Computed values

| Compound | Space group | Method | Atomic volume [Å3/atom] |
|---|---|---|---|
| FeCsO$_{2}$ | #19 | hybrid DFT (HSE06) | 18.8 |